Computed values

Task: estimate the optB88-vdW//rev-vdW-DF2 result for Me-amd adsorbed on Ru(0001) precovered with 9.8 O per nm² (1.02 nm² cell, Me-amd: N,N'-dimethylacetamidinate) (remark: the same calculation in rev-vdW-DF2 missed its lab check on clean surfaces).
Answer: formation energy referenced to gas-phase CH₄, NH₃ and H₂ 2.84 eV and E_ads − E_ads(clean surface), positive if weaker 0.36 eV

Q: What does r²SCAN give for N on O's site in amorphous In-Ga oxide (In:Ga = 2:1) (at an O site originally bonded to Ga at 1.92 Å, Ga at 1.93 Å, In at 2.12 Å, In at 2.17 Å, Fermi level at the conduction band minimum, against ½N2 and ½O2) (remark: a learned potential made the glass; not checked against measurements, and a related check on crystals missed; one site in one model)?
A: The formation energy in charge state +1 is 5.92 eV and the formation energy in charge state -1 is 4.19 eV.

Task: estimate the RPBE//rev-vdW-DF2 result for CH₂CHCHCHO* on Ir(211) (remark: the same calculation in rev-vdW-DF2 missed its lab check).
Answer: formation energy referenced to gas-phase CH₄, H₂O and H₂ 3.73 eV

Q: What does DD-PBE0 give for self-trapped holes (a peroxide at charge +2) in amorphous In-Zn oxide (In:Zn = 1:5) (on atoms within a few Å of an O site at the top of the valence band, originally bonded to Zn at 1.93 Å, Zn at 1.94 Å, Zn at 1.97 Å, Zn at 2.49 Å, Fermi level at the conduction band minimum, against the perfect film) (remark: a learned potential made the glass; not checked against measurements, and a related check on crystals missed; a single hole may be bound too weakly; one site in one model)?
A: The formation energy in charge state +1 is 2.04 eV.

Task: estimate the rev-vdW-DF2 result for adsorbed RhF on Rh(111) with preadsorbed AlF at 9.9 per nm² (simulation cell of 1.01 nm² in the surface plane) (remark: this method missed its lab check on clean surfaces; the layer rearranges into a higher form than its reference, and a lower one may exist; an adsorbed state may be short-lived).
Answer: formation energy E_f with respect to solid rhodium and gaseous HF and H₂ 0.36 eV and E_ads − E_ads(clean surface), positive if weaker -0.67 eV

Task: estimate the HSE06 result for a-InGaZnO₄ with interstitial H (mean over 3 sites with 2 In around the hydroxyl's O, Fermi level at the conduction band minimum, against ½H2) (remark: a learned potential made the glass; not checked against measurements).
Answer: formation energy in charge state +1 -0.88 eV

Q: What does HSE06 give for near-interfacial V_O in an amorphous HfO₂/InGaZnO₄ bilayer, both layers amorphous (4.0 Å into the amorphous InGaZnO₄ from interface 1, site bonded to 3 Ga, EF at the VBM of amorphous InGaZnO₄, vs. O₂ molecules) (remark: one site in one model; not converged with the cell's size; not checked against measurements)?
A: The defect formation energy in charge state +1 is 1.70 eV and the defect formation energy in charge state 0 is 3.74 eV.

Task: estimate the HSE06 (relaxed in HSE06) result for interstitial oxygen in amorphous indium gallium zinc oxide (In:Ga:Zn = 2:1:1) (at a site where it rests at charge 0 as a peroxide ion, with O bonded to Zn at 2.09 Å, Zn at 2.13 Å, In at 2.36 Å, and O bonded to Ga at 1.95 Å, Zn at 2.08 Å, In at 2.36 Å, Fermi level at the conduction band minimum, against ½O2) (remark: a learned potential made the glass; not checked against measurements, and a related check on crystals missed; one site in one model).
Answer: formation energy in charge state 0 0.94 eV

Task: estimate the optB88-vdW//rev-vdW-DF2 result for Ir(CH₃CH(CH₂)CH₃)F₅ on the mixed Al/Ir termination of IrAl(110) (remark: the same calculation in rev-vdW-DF2 missed its lab check; a bond is so stretched that an adsorbate may be little more than its pieces; some starts fell apart, so it may be short-lived).
Answer: energy of formation from Ir(s), CH₄(g), HF(g) and H₂(g) 2.08 eV

Task: estimate the rev-vdW-DF2 result for the SiH₂ adsorbate on the Co/Si-terminated CoSi(100) facet (remark: this method missed its lab check).
Answer: formation energy referenced to gas-phase SiH₄ and H₂ -0.95 eV

Task: estimate the r²SCAN+rVV10//rev-vdW-DF2 result for CH₃CHC* on Mo(110) (remark: the same calculation in rev-vdW-DF2 missed its lab check; some starts fell apart, so it may be short-lived).
Answer: formation energy referenced to gas-phase CH₄ and H₂ 1.96 eV

Task: estimate the optB88-vdW//rev-vdW-DF2 result for SiN(CH₃)₂* on Si-terminated TiSi(210) (cell axes b < c < a) (remark: the same calculation in rev-vdW-DF2 missed its lab check).
Answer: ΔE_form (ref. CH₄(g), NH₃(g), SiH₄(g), H₂(g)) 0.72 eV